Calculated properties

| Crystal | Symmetry | Case | Theory | Remark | Result |
|---|---|---|---|---|---|
| cubic Ag (silver) | Fm-3m | Au substituting for Ag at the (111) coherent twin boundary | r2SCAN (VASP) | not checked against measurements | segregation energy at the site closest to the fault plane (negative = bound) 0.003 eV; E_seg at the most stable site near the fault, negative for binding 0.001 eV |
| one scandium atom incorporated on the aluminum sublattice in the outermost plane of the aluminum-terminated (100) face of NiAl | - | - | RPBE on rescaled rev-vdW-DF2 geometries | the same calculation in rev-vdW-DF2 missed its lab check on pure metals | energy of the impurity at this site relative to the same kind of site 5.7 Å deep (negative means more stable here) -1.35 eV |
| Pt | Fm-3m | Ti on Pt's site at the coherent twin boundary on (111) | PBEsol on r2SCAN geometries | not checked against measurements; the reference site may not be converged | segregation energy at the site closest to the fault plane (negative = bound) -0.007 eV; E_seg at the most stable site near the fault, negative for binding -0.033 eV |
| Ti | P63/mmc | Ir on Ti's site at the I2 stacking fault on (0001) | r²SCAN | not checked against measurements; this method probably overstates the magnetism | segregation energy at the site closest to the fault plane (negative = bound) -0.174 eV; E_seg at the most stable site near the fault, negative for binding -0.232 eV |
| ZrN | Fm-3m | Pd on Zr's site at the coherent twin boundary through the cations on (111) | PBEsol on r2SCAN geometries | not checked against measurements; the reference site may not be converged; a lower structure may be missing | segregation energy at the site closest to the fault plane (negative = bound) -0.010 eV; E_seg at the near-fault site favoured by r2SCAN but not by this method, negative for binding 0.134 eV |